First-principles data

Within ωB97M-V/SMD//B3LYP-D4 with no outer waters, aqueous [Zn(C3H4N2)2(OH)(H2O)2]⁺ (trigonal bipyramidal, singlet, ligand bound by 2 ring N, protonated at ring N ×2; ligand, in any protonation state: pyrazole) is found to have an ε_HOMO of -9.872 eV, a LUMO energy (may be a diffuse state) of 0.518 eV, a solvation energy from a continuum solvent model of -288.6 kJ/mol and a dipole moment relative to the centre of mass of 8.05 D.
Within B3LYP-D4/C-PCM, the wet-etch step cleaving the Si-H bond of SiH2(CH3)-H (cluster model of H-rich SiC or SiCO) with OH⁻ in water (3 further explicit waters, etchant at 1 mol/L, associative path) (remark: this method missed its lab check) is found to have a Gibbs free energy at 25 °C of the upper point relative to the lower point (points taken from the ωB97M-V barrier) of 86.9 kJ/mol.
one C atom on isolated single-sheet h-BN with a divacancy defect was studied in RPBE-D3(0) on r2SCAN+rVV10 geometries (remark: r2SCAN+rVV10 missed the one such barrier measured; the top is a crossing of two spin states, not a saddle; partly strain, at r2SCAN+rVV10's lattice constant), where its energy relative to an adatom on the pristine sheet, at the transition state for passing through equals -6.94 eV.
the reaction Rh(EtCp)(chd)* → Rh(cyclo[C(CHCH3)CHCHCHCH])(chd)* + H* on Rh(111) precovered with 5.7 NH per nm² (1.57 nm² cell, chd: 1,3-cyclohexadiene) was studied in r2SCAN+rVV10//rev-vdW-DF2 (remark: the same calculation in rev-vdW-DF2 missed its lab check on clean surfaces' barriers; the barrier may be too high, as the path starts above the reactants' lowest state; the slab's lower magnetic state isn't used), where its activation energy from the adsorbed reactant equals 1.03 eV.
Within r2SCAN on HSE06 geometries, the Si_Al–Zn_Al center in aluminum nitride (charge +1, spin 1/2, about C1 symmetry, nucleus: N with 3 Al at 1.85 to 1.89 Å and 1 Zn at 1.95 Å, 3.28 Å from the atom with the most spin) (remark: in a test radical the isotropic part was over 25% off the all-electron value) is found to have a ¹⁴N isotropic hyperfine coupling constant of 4.59 MHz and a ¹⁴N anisotropic hyperfine constant b (A∥ = a + 2b) of 4.13 MHz.
the reaction ZrCp2Cl* → ZrCp2* + Cl* on Al-terminated D023-ZrAl3(110) was studied in RPBE//rev-vdW-DF2 (remark: the barrier may be far too high, as the path may not begin at the reactant's lowest pose), where its activation energy from the adsorbed reactant equals 1.09 eV.
Within HSE06, the point defect P_O in β-gallium oxide in C2/m (on the O site with 3 Ga neighbours at a mean 1.91 Å, net spin 1 μB at charge 0 and 0 μB at charge -1) (remark: one charge is never the lowest (negative U); such energies were too low in their lab check) is found to have a vertical emission energy for recombination of a conduction band electron with the defect in charge state 0 of 0.32 eV and a vertical photoionization energy for electron emission from charge state -1 of 2.53 eV.
An O atom (bonded to 4 In at 2.09 to 2.42 Å) in a-In2O3 (defect-free, quenched sample 7) was studied in LAK on r2SCAN geometries (remark: such values missed their lab check; a learned potential made the glass), where its nuclear quadrupole coupling constant C_Q of ¹⁷O equals -2.20 MHz.
Within HSE06 on r2SCAN geometries, an In atom (bonded to 5 O; 3.57 Å from the defect) at an O vacancy (charge 0; the missing O was bonded to 1 In and 2 Ga; nearest metals Ga at 1.4 Å, In at 1.9 Å, Ga at 2.2 Å, In at 3.6 Å and Ga at 3.7 Å) in amorphous In-Ga mixed oxide with a molar In-to-Ga ratio of 1:1 (remark: such values missed their lab check, which had only other elements; a learned potential made the glass) is found to have a ¹¹⁵In quadrupolar coupling constant C_Q of -265 MHz.
Within HSE06-D3(BJ)//r2SCAN+rVV10 with a ωB97M-V cluster correction, the etch step (*Ge)Ge(OH)3 + H2O(g) → *GeH + Ge(OH)4(g) (H2O breaking the last Ge-Ge back bond; once the site has reacted with 2 H2O) on Ge(111), with one H on each top Ge atom (1.25 nm² cell) (remark: r2SCAN+rVV10 missed its lab check on barriers) is found to have an activation energy Ea with respect to the adsorbed reactant state of 1.72 eV and an E(TS) − E(separated reactants) of 1.27 eV.
Within r2SCAN, a free-standing 5.08 nm thick (100) film of cubic titanium nitride in Fm-3m (24 atomic layers, 300 K, current along [011]) (remark: not checked against measurements) is found to have a ballistic Landauer conductance per unit width at μ − EF = -0.2 eV of 73.5 G₀/nm, a ballistic Landauer conductance per unit width at μ − EF = -0.1 eV of 76.9 G₀/nm, a ballistic Landauer conductance per unit width at μ − EF = +0.1 eV of 81.9 G₀/nm and a ballistic Landauer conductance per unit width at μ − EF = +0.2 eV of 85.2 G₀/nm.
Within DD-r2SCAN, the Zr_Si–Li_i center in α-quartz silica (net spin 0 μB at charge +1 and 1 μB at charge 0) (remark: such values missed their lab check) is found to have a Franck–Condon shift dFC in charge state +1, from the geometry of charge state 0 of 1.36 eV, an electron–phonon coupling strength (Huang–Rhys factor) in charge state +1, from the geometry of charge state 0 of 38, an effective phonon energy ħΩ in charge state +1, along the +1/0 configuration coordinate of 29 meV, a Franck–Condon shift dFC in charge state 0, from the geometry of charge state +1 of 1.40 eV, an electron–phonon coupling strength (Huang–Rhys factor) in charge state 0, from the geometry of charge state +1 of 38 and an effective phonon energy ħΩ in charge state 0, along the +1/0 configuration coordinate of 31 meV.
The point defect Cu_Ga in gallium phosphide (charge -1, spin 1/2, about C1 symmetry, nucleus: P with 1 Cu at 2.30 Å and 3 Ga at 2.34 to 2.36 Å, 2.3 Å from the atom with the most spin) was studied in DD-PBE0 on HSE06 geometries, where its spin density integrated over the atom's Voronoi cell equals 0.202 electrons.
The point defect Co_C in cubic carbon in Fd-3m (charge 0, spin 1/2, about C2v symmetry, nucleus: C with 3 C at 1.48 to 1.52 Å and 1 Co at 1.73 Å, 1.73 Å from the atom with the most spin, mean of 2 alike) was studied in r2SCAN on HSE06 geometries (remark: in a test radical the isotropic part was over 25% off the all-electron value), where its carbon-13 contact hyperfine coupling equals 28.4 MHz and its ¹³C anisotropic hyperfine parameter b (A∥ = a + 2b) equals 20.0 MHz.
Within PBEsol on r2SCAN+rVV10 geometries, an MFM capacitor at V = 0 (film: Pca21 Hf0.5Zr0.5O2 (001), both electrodes: IrO2 (100) with O termination) (8 cation planes thick, ordered alloy, rutile IrO2 strained to fit the film, abrupt single-domain model, polarization counted from cubic fluorite, with 1/2 O added and 1/2 H added for each outermost cation at its top interface, at the top electrode) (remark: the same calculation in r2SCAN+rVV10 missed its lab check; sensitive to spin; includes any change in the interface's bonding) is found to have a change in electron barrier height on polarisation reversal (pointing away from the electrode minus towards it) of 0.06 eV.
A Zn atom (bonded to 4 O; 3.89 Å from the defect) at an O vacancy holding one H (charge -1; as H on metal; the missing O was bonded to 3 In and 1 Zn; nearest metals In at 1.6 Å, In at 2.0 Å, Zn at 2.1 Å, In at 2.7 Å and In at 3.4 Å) in amorphous indium gallium zinc oxide with an atomic ratio of In:Ga:Zn = 5:1:3 was studied in r2SCAN (remark: such values missed their lab check; a learned potential made the glass; it may ionize in a larger cell; metals trap two of the electrons, and in HSE06 such forms are almost never as stable as charge +1), where its ⁶⁷Zn quadrupolar coupling constant C_Q equals 18.4 MHz and its ηQ equals 0.10.